Computed values

According to PBEsol, Mg at the Σ5 (001) twist grain boundary in bcc Mo (one solute atom per 0.99 nm²) (remark: the same calculation in r2SCAN missed its lab check) has a min E_seg vs. substitutional solute in bulk Mo (E_seg < 0: segregation favored) of -0.26 eV.